Computed values

crystal  case  theory  remark  interaction energy (0.5 Å apart) [eV]  interaction energy (0.6 Å apart) [eV]  interaction energy (0.7 Å apart) [eV]  interaction energy (0.8 Å apart) [eV]  interaction energy (0.9 Å apart) [eV]  interaction energy (1 Å apart) [eV]
isolated P⁰–Zr⁰ atom pair  lowest electronic state found, relative to the separate atoms  scalar-relativistic Hartree-Fock  not checked against measurements  1170.8  664.0  412.4  271.5  180.3  118.5